DFT results

## KCuVBr5 (space group C2/c)
r²SCAN+U+rVV10 results
b-axis hole mass mh,b: 1.2 m0
m* of holes at 17° from the normal to (001): 1.6 m0
m* of holes at 17° from the a-axis: 1.9 m0

## BaSrTi2N4 (space group P4mm)
r2SCAN results
hole effective mass in the ab plane: 0.72 m0
hole effective mass along c: 8.2 m0

## Tl2UPu2Se6 (space group C2/m)
r²SCAN+rVV10 results
b-axis hole mass mh,b: 0.82 m0
m* of holes at 2° from the a-axis: 1.1 m0
m* of holes at 2° from the normal to (001): 10 m0

## SrBiFeTiO6 (space group R3)
r²SCAN+U results
hole effective mass in the ab plane: 3.1 m0
hole effective mass along c: 7.9 m0

## KInVCl6 (space group P-31c)
r²SCAN+U+rVV10 results
hole effective mass in the ab plane: 31 m0

## AcGaRuO6 (space group P-31c)
r2SCAN results
hole effective mass in the ab plane: 8.5 m0
hole effective mass along c: 8.0 m0

## Na2Li2TiS4 (space group I-42m)
r2SCAN results
hole effective mass in the ab plane: 2.4 m0
hole effective mass along c: 12 m0

## Fr4KCl5 (space group Immm)
r²SCAN+rVV10 results
b-axis hole mass mh,b: 3.2 m0
a-axis hole mass mh,a: 7.8 m0
hole effective mass along c: 38 m0